With r2SCAN, we obtain for the (110) facet of Fe4IrAl5 in P4/mmm, no. 123 (8.2 Å film) a work function of 4.41 eV.

Calculations on an atomically thin sheet of InCl3 with HSE06 yield a lattice constant a of 6.510 Å, a mean distance to the nearest neighbour of 2.534 Å, a height between the outermost atoms of 2.882 Å and a mean distance from In to its 6 nearest neighbours of 2.534 Å.

Calculations on the (11-20) surface of In5P4As in R-3m (5.8 Å film) with HISS yield a work function of 4.95 eV.

Calculations on Rb5CuBi2 in R-3m, no. 166 with PBEsol (remark: doubtful: the gap is so narrow that the bands may be inverted) yield a hole mass (harmonic mean over directions) of 1.056 m_e.

Calculations on the (10-10) facet of Sc2SiTe in R-3m, no. 166 (4.5 Å film) with r2SCAN+SOC yield a work function of 3.85 eV.

With r2SCAN, we obtain for Cu substituting for Ni in UNi4Zn in F-43m (1 in 16) a substitution energy of 0.52 eV.

With r2SCAN+rVV10, we obtain for Co2Zr3Ge4 in C2/m, no. 12 a density of states within about 0.4 eV of the Fermi level of 0.580 states/eV per atom.

Calculations on the neutral Y self-interstitial in La6YS8 in I4/mmm, no. 139 (30-atom cell) with r2SCAN yield a largest shift of a host atom of 0.147 Å.

Calculations on the (11-20) facet of InAl3P2As2 in R3m, no. 160 (6.0 Å film) with r2SCAN yield a surface energy of 0.89 J/m².

With HSE06, we obtain for Te-site Bi (next to 1 Hg and 3 Zn) in HgZn3SeTe3 in P3m1, no. 156 (1 in 12) a theoretical widest gap near the Fermi level of 0.474 eV and a theoretical gap between filled and empty levels of 0.000 eV.

With PBEsol+DMFT, we obtain for Ti2Al5 in I4/mmm a largest lasting moment of a d shell in the paramagnet of 0.237 μB and a largest instantaneous moment of a d shell of 1.671 μB.

Calculations on Ni-site Pd in MgNi2Sb in Fm-3m, no. 225 (1 in 16) with HSE06 yield a substitution energy of -0.69 eV.

With r2SCAN+D3(BJ)+SOC, we obtain for the (11-20) facet of TiPo in P6_3/mmc, no. 194 (7.4 Å film) a theoretical band gap of 0.00 eV.

With r2SCAN, we obtain for a neutral missing Te atom (next to 2 Rh, 1 Ru and 1 Te) in RuRhTe4 in P2_1/c, no. 14 (24-atom cell) a density of states within about 0.4 eV of the Fermi level of 0.376 states/eV per atom.

With LDA, we obtain for the neutral Pb self-interstitial in Pb4S2SeTe in C2, no. 5 (32-atom cell) a theoretical gap between filled and empty levels of 0.000 eV.

Calculations on the (100) facet of Fe4Ni5 in I4/mmm, no. 139 (11.3 Å film) with HSE06 (remark: doubtful: it includes the strain energy of another functional's geometry) yield a surface energy of 2.11 J/m².

Calculations on C-site Ge (next to 2 Si and 2 Ti) in Ti2Si3C5 in I-4m2, no. 119 (1 in 25) with HSE06 yield a theoretical widest gap near the Fermi level of 0.925 eV and a theoretical gap between filled and empty levels of 0.925 eV.

Calculations on the (110) surface of Zr2FeIn in P4/mmm (4.4 Å film) with LDA (remark: doubtful: it includes the strain energy of another functional's geometry) yield a surface energy of 1.63 J/m².

Calculations on a neutral Ga vacancy in BaAu3Ga2 in P6/mmm (36-atom cell) with r2SCAN yield a density of states within about 0.4 eV of the Fermi level of 0.423 states/eV per atom.

Calculations on the (110) facet of La2AsSe in P4/mmm, no. 123 (9.1 Å film) with r2SCAN (remark: doubtful) yield a density of states within about 0.2 eV of the Fermi level of 0.334 states/eV per atom.

Calculations on the (110) facet of half-Heusler YbPdBi (11.7 Å film) with v2-sregTM (remark: 4f levels left out) yield a theoretical band gap of 0.00 eV.

With r2SCAN, we obtain for MoCo2Al in P4/mmm, no. 123 a density of states within about 0.2 eV of the Fermi level of 0.395 states/eV per atom and a mean Fermi velocity of 4.599 10⁵ m/s.

Calculations on the (010) facet of Na2CN2 in C2/m, no. 12 (14.8 Å film) with HSE06 yield a theoretical smallest direct gap of 3.952 eV.

Calculations on an atomically thin sheet of Al2Se5 in C2/m, no. 12 (4 layers) with N12-SX yield a theoretical band gap of 2.27 eV.

With PET-OMat-S (machine-learned potential), we obtain for N-site Cl in rock-salt HfN in Fm-3m, no. 225 (1 in 27) a substitution energy of 4.88 eV.

With r2SCAN, we obtain for a neutral I vacancy (site 2 of 4) in a sheet of ZrTiI4 (36-atom cell) an ionization potential of 4.22 eV.

With r2SCAN, we obtain for Co-site Al in CoPdNi2 in P4/mmm, no. 123 (1 in 8) a lattice constant a of 2.592 Å, a lattice constant c of 7.045 Å, a mean distance from the doped site to its 12 nearest neighbours of 2.517 Å and a change in volume per atom of 0.604 %.

With HSE06, we obtain for In-site Sn in Au2Zn2In in I4/mmm, no. 139 (1 in 5) a substitution energy of 0.14 eV.

Calculations on Co-site Ni in MgTaRuCo in F-43m, no. 216 (1 in 8) with r2SCAN yield a lattice constant a of 6.109 Å, a mean distance from the doped site to its 8 nearest neighbours of 2.656 Å and a change in volume per atom of 0.220 %.

With PBEsol, we obtain for FeRu2Co5Ni2 in Cm a mean distance from Fe to its 12 nearest neighbours of 2.496 Å and a mean distance from Ru to its 12 nearest neighbours of 2.508 Å.

With r2SCAN, we obtain for the (0001) facet of Pt3Sn in P6_3/mmc, no. 194 (9.2 Å film) a surface energy of 1.19 J/m².

With PBEsol, we obtain for Al2PN in Cm, no. 8 (remark: doubtful) a hole mass (harmonic mean over directions) of 0.669 m_e.